DFT results

triclinic AlCsC₂S₃O₃ (P1, triclinic)
functional: LDA
remark: doubtful: it includes the strain energy of another functional's geometry
energy of mixing from CsAlC2O6 and CsAlC2S6 in the R-3 structure: 63.24 meV/atom